Simulation summary

At the rev-vdW-DF2 level, Ru(CH2CHCHCH) adsorbed on the Ru (10-11) facet (remark: this method missed its lab check) shows an E_f [reference phases: Ru(s), CH4(g), H2(g)] of 3.30 eV.
According to rev-vdW-DF2//r2SCAN+rVV10, the removal of one surface atom as InBr3(g) on initially clean bixbyite In2O3(111) with 6.8 O atoms per nm² each replaced by 2 Br (in-plane supercell area: 1.78 nm2) (remark: not checked against measurements; a rebuilt layer, which a real surface needn't reach; an upper bound) has a lowest-energy removal cost among the sites examined, any ligands taken off the surface of 0.93 eV.